Calculated properties

HSE06 gives a C dangling bond (backed by three Si, a C adatom over a second-layer C) near the interface of SiO2 on the polar faces of 4H-SiC (model 2) (0.4 Å into the amorphous SiO2 from interface 1, the Si face, (0001), of 4H-SiC against SiO2) (remark: one site in one model) a net spin moment of the cell at charge +1 of 0.00 μB, a shortest interatomic distance from the C atom to a bonded neighbor, C, charge state +1 of 1.685 Å and an IAO partial charge on C (charge state +1) of -0.63 e.